r2SCAN+rVV10 gives AgAuBr$_{4}$ in Ibam (treated as non-magnetic) a density of 6.25 g cm⁻³ and a cohesive energy of the solid of 2.39 eV per atom.

r2SCAN+rVV10 gives SnO in Cmce a density of 6.33 g cm⁻³, an energy above the convex hull of competing phases of 191 meV/atom and a cohesive energy of the solid of 4.43 eV per atom. When SnO (P4/nmm) is measured, the cohesive energy is 833 kJ/mol (heats of formation). When SnO (tetragonal, PbO (red) type, P4/nmm) is measured, the density is 6.25 g/cm³.